Calculated properties

With r2SCAN+rVV10, we obtain for ScB5N6 (P-6m2) a calculated electronic band gap of 0.00 eV.